DFT results

orthorhombic MgSn2As2 (No. 36), in the unit cell of MgSn2Sb2 by r2SCAN => calculated energy gap 0.00 eV
trigonal Mg2Hg4SSe5 (No. 156), biaxial ε_∥ = -1%, (0001) plane by HSE06 => calculated energy gap 0.44 eV
tetragonal TlAu2Sb (No. 123) by r2SCAN => calculated energy gap 0.00 eV
tetragonal AgIn6Sb (No. 123) by BLYP => calculated energy gap 0.00 eV